Calculated properties

According to EAM (force field), W2NiAl3 in R-3m (remark: doubtful: it relaxed to a cell whose proportions differ from the given one's by over 8%) has an atomic volume of 15.3 A^3/atom.